First-principles data

formula & space group & method & work function [eV] \\
\hline
monoclinic Te3Se(0 0 1) & #12 & r2SCAN+rVV10 & 4.92 \\